Formula; Case; Method; Remark; ⁷¹Ga C_Q [MHz]
non-crystalline In-Ga oxide of metal composition In:Ga = 1:5; Ga atom (bonded to 4 O at 1.84 to 1.89 Å) (the 2nd highest in coupling of 3 such), defect-free, quenched sample 3; r²SCAN with semicore states; "such values missed their lab check; a learned potential made the glass"; 11.5